| crystal | space group | theory | remark | result |
|---|---|---|---|---|
| trigonal Pd2Co3Fe | P3m1 | GGA-PBEsol | - | lattice parameter along the a axis 2.606 angstrom; lattice constant c 12.40 angstrom; crystal density 10.14 g/cm3; mean nearest-neighbour (NN) spacing 2.478 angstrom; smallest interatomic separation 2.387 angstrom |
| tetragonal Ag3Pd12Ge | P4/mmm | r²SCAN | - | lattice parameter along the a axis 4.003 angstrom; lattice constant c 15.26 angstrom |
| CrCo8 | I4/mmm | r²SCAN | doubtful: the cells may be in different spin or electronic states, so their differences needn't come from the stated change | lattice parameter along the a axis 7.528 angstrom; lattice constant c 3.547 angstrom |
| orthorhombic ZnCaAsH | Cmc21 | r²SCAN | - | lattice parameter along the a axis 4.120 angstrom; unit-cell parameter b 7.131 angstrom; lattice constant c 9.737 angstrom; crystal density 4.211 g/cm3; mean nearest-neighbour (NN) spacing 2.077 angstrom; average distance from As to its 3 nearest neighbors 2.486 angstrom |